First-principles data

Within rev-vdW-DF2, monoclinic WMo2Se6 [C2/m] is found to have a DOS within ~0.2 eV of E_F of 0.582 states/eV per atom.
rhombohedral barium bismuthate (shear strain of +1.2% between the [0001] and [11-20] directions) was studied in hybrid DFT (HSE06), where its shear component of the stress tensor equals 0.375 GPa.
Within DFT (r2SCAN), hexagonal In3Co2Y3 [P-62m] is found to have a DOS within ~0.2 eV of E_F of 0.801 states/eV per atom.
trigonal AcLi2NaP2 [P-3m1] (ε_[0001] = -1.6%, uniaxial) was studied in DFT (r2SCAN), where its volume per atom equals 20.0 A^3/atom.